Calculated properties

crystal; space group; case; functional; remark; result
Si adatom on Ni/Si-terminated δ-Ni2Si(101); -; ideal bulk truncation, energetically most favorable termination; PBEsol + transition-state theory with r2SCAN vibrations; "the same calculation in r2SCAN missed its lab check on pure metals' adatoms; a lower path may exist"; "log10 of the defect diffusion coefficient in cm²/s at 300 °C perpendicular to [010] -13.2; common logarithm of the surface mass-transport product δD (cm³/s) across [010] in stoichiometric material at 100 °C -31.0; common logarithm of the surface mass-transport product δD (cm³/s) across [010] in stoichiometric material at 300 °C -23.4; common logarithm of the surface mass-transport product δD (cm³/s) across [010] in stoichiometric material at 400 °C -21.3"
MoSi2; I4/mmm; Si vacancy; RPBE + transition-state theory with r2SCAN vibrations; the same calculation in r2SCAN missed its lab check on diffusion in compounds; log10 D_defect (cm²/s) at 300 °C, in-plane (⊥ c) -6.7
V_W on the Si–W-terminated C11b WSi2(110) surface; -; bulk-truncated surface; RPBE + transition-state theory with r2SCAN vibrations; "the same calculation in r2SCAN missed its lab check on pure metals' adatoms; its lowest form is Si vacancy plus Si on W's site; may not be converged with the cell's size; this ideal face wouldn't be stable in equilibrium"; log10 of the defect diffusion coefficient in cm²/s at 300 °C perpendicular to [-110] -21.9